Computed values

Compound  Symmetry  Case  Functional  Calculated band gap Eg [eV]
Mn3F8  P-1, triclinic  -  DFT-PBE  0.18
Mg3BaSe4  P63/mmc, hexagonal  -  DFT-PBE  1.63
MgCsF3  Pm-3m, cubic  -  DFT-HSE06  9.12
CuNi2H4P2O10  P21/c, monoclinic  -  DFT-r2SCAN  1.51
SnRb  P-43m, cubic  -  DFT-r2SCAN  0.35
LuCsF4  Cmme, orthorhombic  -  DFT-r2SCAN  6.86
KIF6  Pmn21, orthorhombic  -  DFT-HSE06  5.97
TlI7  P2/m, monoclinic  start: r²SCAN  GW (G0W0@r2SCAN)  1.67